DFT results

| Formula | Space group | Functional | Remark | Mixing energy relative to Ga3P2N and Ga3As2N in the Cmc21 structure [meV/atom] |
|---|---|---|---|---|
| Ga6AsP3N2 | P1 | r2SCAN+rVV10 | doubtful: it includes the strain energy of another functional's geometry | 2.833 |